DFT results

Within HSE06, SbRh3 (space group Pm-3m) (+2.4% biaxial strain in the (001) plane) is found to have a density of states within about 0.2 eV of the Fermi energy of 0.261 states/eV per atom, a ⟨v_F⟩ of 4.847 10⁵ m/s, an E_strain of 19.77 meV atom⁻¹ and a direction-averaged in-plane stress σ_ip (positive for tension) of 8.436 GPa.
Within PBEsol, Mg2TiGeO6 (space group No. 12) (remark: doubtful) is found to have a conduction-band effective mass of 1.19 mₑ.
Within vdW-DF2, TaPd2Ni (space group No. 123) (-3.6% biaxial strain in the (001) plane) is found to have a lowest optical phonon frequency at Γ (imaginary shown as negative) of 66.71 cm⁻¹.
CaIrGe2 (space group No. 166) (on the lattice of SrIrGe2) was studied in optB86b-vdW+U, where its computed band gap equals 0.00 eV.
Within PBEsol, Y2TiMoO8 (space group No. 82) (remark: doubtful: the cell is unstable against strain in DFT) is found to have a C11 of 246.0 GPa, a C12 of 129.5 GPa, a C13 of 84.54 GPa, a C33 of 216.9 GPa and a C44 of 29.29 GPa.
KNa2CdH5 (space group No. 71) was studied in r2SCAN (remark: without LO-TO splitting), where its top zone-centre optical mode equals 1395 cm⁻¹.
Within r²SCAN+rVV10, Ta2IrCo5 (space group Amm2) is found to have an atomic volume of 12.2 A^3/atom.
Within MACE-MPA-0 (machine-learned potential), CaCuP (space group P63/mmc) is found to have a ΔH_f of -0.88 eV per atom.